SevenNet-0 (machine-learned potential) gives ScAlO3 (I4/mcm) a frequency of the lowest Γ-point optical mode (negative values denote imaginary frequencies) of -274.3 cm-1.